First-principles data

Ge(100)-(2×1):H with H–Ge–Ge–H dimers, surface Ge atom (bonded to 3 Ge, and to Sn of the adsorbate; level with the adsorbate-free surface's top heavy atom) beside the adsorbed product of the step Ge-H* + Sn(NMe2)4 → Ge-Sn(NMe2)3* + HNMe2, 0.78 nm⁻² coverage by r²SCAN ΔSCF on r²SCAN+rVV10 geometries (remark: its lab check passed, but had no case like this; a 3p hole stands in for the 3d one; the product may have lower forms) → E_B(Ge 3d5/2) (adsorbate-free surface E_vac = 0, calibrated to one experimental line) 33.68 eV, ΔE_B(Ge 3d5/2) relative to the substrate line 0.02 eV, initial-state Ge 3d5/2 chemical shift referenced to the substrate signal -0.03 eV, core-hole screening contribution to the Ge 3d5/2 BE shift relative to the substrate signal 0.05 eV